Calculated properties

r²SCAN gives rhombohedral InTi₆C in R3̄, #148 a Ti 3d orbital occupancy per atom of 2.9, a normalized first moment of the occupied Ti 3d projected density of states about E_F of -1.37 eV, an In 5s orbital occupancy per atom of 1.2, a normalized first moment of the occupied In 5s projected density of states about E_F of -6.38 eV, an In 5p orbital occupancy per atom of 2.9 and a normalized first moment of the occupied In 5p projected density of states about E_F of -2.37 eV.